Calculated properties

According to RPBE//rev-vdW-DF2, the reaction Ru(chd)(CO)3* → Ru(chd)(CO)2* + CO* on Al-terminated RuAl(100) precovered with 1.9 CH3CH(CH2)CH3 per nm² (1.61 nm² cell, chd: 1,3-cyclohexadiene) (remark: DFT didn't follow the whole path) has a difference in gas-referenced transition-state energy between the covered and clean surfaces (covered − clean) of 0.27 eV. According to rev-vdW-DF2//r2SCAN+rVV10, the reaction In-O-H* + SiMe3(NMe2) → In-O-SiMe3* + HNMe2 (next cycle's ligand exchange; following O-H* + InMe3 → O-InMe2* + CH4 and then O-InMe2* + H2O → O-InMe(OH)* + CH4 and then O-InMe(OH)* + H2O → O-In(OH)2* + CH4; the grafted In is bonded to one O and one OH of the surface) on α-cristobalite SiO2(101) surface with 4.9 single silanol groups/nm² (calculated in a cell of 1.63 square nanometers) (remark: r2SCAN+rVV10 missed its lab check on barriers; a higher saddle may lie on the way; a lower path may exist; the saddle covers only a later part of the step; the starting surface has a lower form) has a forward barrier from the adsorbed state of 0.65 eV, an energy of the transition state with respect to the infinitely separated reactants of -0.21 eV and an effective barrier with desorption included (largest climb from any state to a later one along the reaction path) of 0.87 eV. According to r2SCAN ΔSCF on r2SCAN+rVV10 geometries, a surface O atom (bonded to Al, and to W of the adsorbate; 0.8 Å above the adsorbate-free surface's top heavy atom) beside intact adsorbed WOCl4 on bare alpha-Al2O3 (0001) (surface coverage 0.73 nm⁻²) (remark: its lab check passed, but had no case like this; partly dissociated, with a bond stretched by over 18%; at best metastable, as a reacted form is lower; a bond of the surface opens) has an O 1s XPS shift due to initial-state effects, measured from the substrate's own peak of 2.72 eV. According to RPBE//rev-vdW-DF2, the reaction Rh(C2H4)2(acac)* → Rh(CH3C(O)CHC(CH2)O)(C2H4)2* + H* on Rh(111) precovered with 10.2 O per nm² (1.57 nm² cell, acac: acetylacetonate) (remark: includes a transfer of charge that depends on the cell, and is probably overstated; the reactant is unbound in this method, so this means little) has an ETS − EIS, with the adsorbed reactant as initial state of 1.60 eV.